Simulation summary

Within r2SCAN on r2SCAN+rVV10 geometries, a surface Hf atom (bonded to 6 O, and to O of the adsorbate; 3.3 Å below the adsorbate-free surface's top heavy atom) beside intact adsorbed tBuOH on a-HfO2 with OH coverage of 6.7 nm⁻² (coverage 0.84 per nm²) (remark: one small patch, and a learned potential made the glass) is found to have a Q_Bader of Hf (ground state) of 2.64 e and a Bader charge of Hf with the core hole (hole charge included) of 2.79 e.
Within r2SCAN on r2SCAN+rVV10 geometries, a Hf atom (in a molecule with no bond to the surface; bonded to 12 C) of intact adsorbed HfCp2Me2 on (101) surface of α-cristobalite SiO2 with a single-silanol density of 4.9 nm⁻² (coverage 0.61 per nm²) is found to have a Q_Bader of Hf (ground state) of 2.12 e, a Bader charge of Hf with the core hole (hole charge included) of 1.99 e and a number of electrons gained by the adsorbate on core-hole formation from Bader analysis, which overestimates the charge transfer of 0.05.